{"formula": "As2BaLi4", "sg": "#166", "xc": "GGA-PBEsol", "min. optical phonon freq. at Γ (imag. as negative) [cm^-1]": 77.19}
{"formula": "CsI2Li", "sg": "#129", "xc": "rev-vdW-DF2", "min. optical phonon freq. at Γ (imag. as negative) [cm^-1]": 22.63}
{"formula": "Nb2PdZr2", "sg": "#139", "xc": "MACE-MPA-0 (machine-learned potential)", "min. optical phonon freq. at Γ (imag. as negative) [cm^-1]": 87.87}
{"formula": "BiCaPd", "sg": "#216", "xc": "GGA-PBEsol", "min. optical phonon freq. at Γ (imag. as negative) [cm^-1]": 101.7}
{"formula": "Mn3Fe3Ni4", "sg": "P4/mmm", "xc": "GGA-PBEsol", "remark": "doubtful", "min. optical phonon freq. at Γ (imag. as negative) [cm^-1]": 75.67}
{"formula": "AgIBr2", "sg": "C2/m", "xc": "GGA-PBEsol", "min. optical phonon freq. at Γ (imag. as negative) [cm^-1]": 38.00}
{"formula": "Fe4Mn3", "sg": "#139", "xc": "MEAM (force field)", "min. optical phonon freq. at Γ (imag. as negative) [cm^-1]": 113.2}
{"formula": "AgAsBaTe3", "sg": "#11", "xc": "PET-OMAD-S (machine-learned potential)", "min. optical phonon freq. at Γ (imag. as negative) [cm^-1]": 31.76}